First-principles data

Q: What does PBE+D3(BJ) give for a 2D sheet of ScAsSe2Te (No. 160) (3 layers)?
A: The mean nearest-neighbour (NN) spacing is 2.715 Å, the vertical height h between the lowest and highest atoms is 25.19 Å and the mean interlayer distance is 9.374 Å.

Task: estimate the PBEsol result for the (001) surface of Ru3Co (C2/m) (9.1 Å film).
Answer: mean nearest-neighbour (NN) spacing 2.532 Å, distance between the top and bottom atomic planes of the slab 7.442 Å and shortest interatomic distance 2.515 Å

Task: estimate the PBE result for Si3CGe2 (100) (No. 119) (5.5 Å film).
Answer: mean nearest-neighbour (NN) spacing 2.184 Å, distance between the top and bottom atomic planes of the slab 4.752 Å and shortest interatomic distance 1.883 Å

Q: What does r²SCAN+D3(BJ) give for a 2D sheet of antimony tribromide (No. 148) (1 layer)?
A: The mean nearest-neighbour (NN) spacing is 2.592 Å, the vertical height h between the lowest and highest atoms is 3.268 Å and the lattice parameter a is 7.261 Å.

Q: What does LDA give for the (11-20) surface of LuScO3 (P3m1) (6.9 Å film)?
A: The mean nearest-neighbour (NN) spacing is 2.027 Å, the distance between the top and bottom atomic planes of the slab is 5.476 Å and the shortest interatomic distance is 1.951 Å.

Q: What does PBEsol give for the (11-20) face of In2Ga3As5 (indium gallium arsenide) (No. 160) (6.2 Å film)?
A: The mean nearest-neighbour (NN) spacing is 2.499 Å, the distance between the top and bottom atomic planes of the slab is 4.891 Å and the shortest interatomic distance is 2.425 Å.

Task: estimate the PBEsol result for the (11-20) surface of YAuGe (P63mc) (8.8 Å film).
Answer: mean nearest-neighbour (NN) spacing 2.665 Å, distance between the top and bottom atomic planes of the slab 6.977 Å and shortest interatomic distance 2.583 Å

Task: estimate the PBE+D3(BJ) result for a 2D sheet of MoReS3Se (No. 6) (2 layers).
Answer: mean nearest-neighbour (NN) spacing 2.408 Å, vertical height h between the lowest and highest atoms 9.521 Å and mean interlayer distance 6.081 Å

Task: estimate the PBEsol result for TaSiC2 (11-20) (No. 156) (8.0 Å film).
Answer: mean nearest-neighbour (NN) spacing 1.912 Å, distance between the top and bottom atomic planes of the slab 6.939 Å and shortest interatomic distance 1.793 Å

Q: What does r2SCAN give for anti-CdI2-type tantalum hemicarbide (10-10) (10.7 Å film)?
A: The mean nearest-neighbour (NN) spacing is 2.155 Å, the distance between the top and bottom atomic planes of the slab is 9.449 Å and the shortest interatomic distance is 2.099 Å.

Task: estimate the PBE+D3(BJ) result for a sheet of Sb2S3 (R-3m) (1 layer).
Answer: mean nearest-neighbour (NN) spacing 2.705 Å, vertical height h between the lowest and highest atoms 6.507 Å and lattice parameter a 3.870 Å

Q: What does r2SCAN give for rock-salt lithium chloride (110) (No. 225) (14.3 Å film) (remark: doubtful)?
A: The mean nearest-neighbour (NN) spacing is 2.449 Å and the shortest interatomic distance is 2.357 Å.

Q: What does PBEsol give for intermetallic CoPtAl2 (010) (No. 26) (15.5 Å film)?
A: The mean nearest-neighbour (NN) spacing is 2.425 Å, the distance between the top and bottom atomic planes of the slab is 14.22 Å and the shortest interatomic distance is 2.352 Å.

Task: estimate the PBE result for theta-tantalum nitride (11-20) (No. 187) (4.4 Å film).
Answer: mean nearest-neighbour (NN) spacing 2.118 Å, distance between the top and bottom atomic planes of the slab 2.785 Å and shortest interatomic distance 2.072 Å

Task: estimate the PBEsol result for lead metagermanate (001) (No. 12) (6.7 Å film).
Answer: mean nearest-neighbour (NN) spacing 1.954 Å, distance between the top and bottom atomic planes of the slab 4.293 Å and shortest interatomic distance 1.859 Å

Task: estimate the PBEsol result for a 2D sheet of AlGa3Te2Se2.
Answer: mean nearest-neighbour (NN) spacing 2.508 Å, vertical height h between the lowest and highest atoms 4.943 Å, lattice parameter a 3.905 Å, unit cell dimension b 6.756 Å, mean separation ⟨d⟩ between aluminum and its 4 closest neighbors 2.583 Å and mean separation ⟨d⟩ between gallium and its 4 closest neighbors 2.527 Å

Task: estimate the PBEsol result for barium zincate (10-10) (No. 152) (6.8 Å film).
Answer: mean nearest-neighbour (NN) spacing 2.057 Å, distance between the top and bottom atomic planes of the slab 6.032 Å and shortest interatomic distance 1.830 Å

Q: What does r2SCAN give for the (100) face of Sc3Al2N5 (scandium aluminum nitride) (No. 12) (17.6 Å film)?
A: The mean nearest-neighbour (NN) spacing is 2.050 Å, the distance between the top and bottom atomic planes of the slab is 16.51 Å and the shortest interatomic distance is 1.847 Å.

Task: estimate the PBE result for intermetallic Mg2Zn (001) (No. 15) (7.5 Å film).
Answer: mean nearest-neighbour (NN) spacing 2.930 Å, distance between the top and bottom atomic planes of the slab 5.224 Å and shortest interatomic distance 2.907 Å

Task: estimate the PBE result for the (10-10) surface of NiMoP2 (P63/mmc) (8.7 Å film).
Answer: mean nearest-neighbour (NN) spacing 2.317 Å, distance between the top and bottom atomic planes of the slab 7.821 Å and shortest interatomic distance 2.226 Å

Task: estimate the PBE result for the (110) face of NaCr2S4 (sodium chromium sulfide) (No. 10) (14.9 Å film).
Answer: mean nearest-neighbour (NN) spacing 2.395 Å, distance between the top and bottom atomic planes of the slab 13.98 Å and shortest interatomic distance 2.194 Å

Task: estimate the r2SCAN result for the (010) face of VWSi4 (vanadium tungsten silicide) (No. 65) (3.9 Å film).
Answer: mean nearest-neighbour (NN) spacing 2.458 Å, distance between the top and bottom atomic planes of the slab 2.414 Å and shortest interatomic distance 2.414 Å

Q: What does PBEsol give for the (11-20) face of InGaTe2 (indium gallium telluride) (No. 166) (8.5 Å film)?
A: The mean nearest-neighbour (NN) spacing is 2.793 Å, the distance between the top and bottom atomic planes of the slab is 6.896 Å and the shortest interatomic distance is 2.678 Å.

Task: estimate the PBE result for bcc molybdenum (111) (4.6 Å film).
Answer: mean nearest-neighbour (NN) spacing 2.469 Å, distance between the top and bottom atomic planes of the slab 3.119 Å and shortest interatomic distance 2.407 Å

Task: estimate the PBEsol result for γ-MoNi3 (100) (8.4 Å film).
Answer: mean nearest-neighbour (NN) spacing 2.455 Å, distance between the top and bottom atomic planes of the slab 6.204 Å and shortest interatomic distance 2.433 Å

Task: estimate the PBE result for a 2D sheet of WMoTeS3.
Answer: mean nearest-neighbour (NN) spacing 2.462 Å, vertical height h between the lowest and highest atoms 3.517 Å, lattice parameter a 3.282 Å, unit cell dimension b 5.637 Å, mean separation ⟨d⟩ between tellurium and its 3 closest neighbors 2.739 Å and mean separation ⟨d⟩ between sulfur and its 3 closest neighbors 2.422 Å

Task: estimate the r2SCAN result for the (100) surface of orthorhombic PtSi (Pnma) (11.2 Å film).
Answer: mean nearest-neighbour (NN) spacing 2.386 Å, distance between the top and bottom atomic planes of the slab 10.22 Å and shortest interatomic distance 2.338 Å

Task: estimate the r²SCAN+D3(BJ) result for a 2D sheet of copper(I) sulfate (No. 70) (1 layer).
Answer: mean nearest-neighbour (NN) spacing 1.586 Å, vertical height h between the lowest and highest atoms 1.766 Å, lattice parameter a 4.377 Å and unit cell dimension b 10.64 Å

Q: What does PBE give for palladium monosilicide (110) (No. 129) (9.6 Å film)?
A: The mean nearest-neighbour (NN) spacing is 2.459 Å, the distance between the top and bottom atomic planes of the slab is 7.209 Å and the shortest interatomic distance is 2.439 Å.

Task: estimate the r2SCAN result for the (010) face of GaAlSb2 (gallium aluminum antimonide) (No. 26) (22.5 Å film).
Answer: mean nearest-neighbour (NN) spacing 2.651 Å, distance between the top and bottom atomic planes of the slab 20.61 Å and shortest interatomic distance 2.590 Å

Task: estimate the LDA result for WZ indium phosphide (10-10) (3.6 Å film).
Answer: mean nearest-neighbour (NN) spacing 2.461 Å, distance between the top and bottom atomic planes of the slab 1.800 Å and shortest interatomic distance 2.461 Å

Q: What does r2SCAN give for the (110) face of GaSnTe2 (gallium tin telluride) (No. 123) (9.1 Å film)?
A: The mean nearest-neighbour (NN) spacing is 2.990 Å, the distance between the top and bottom atomic planes of the slab is 6.415 Å and the shortest interatomic distance is 2.846 Å.